Computed values

Crystal & Space group & System & Method & Energy relative to the unstrained cell [meV/atom] & Mean in-plane stress, positive in tension [GPa] \\
\hline
B20 RuGe & P213 & -0.75% biaxial strain in the (001) plane & MACE-MPA-0+D3(BJ) (machine-learned potential) & 1.434 & -2.186 \\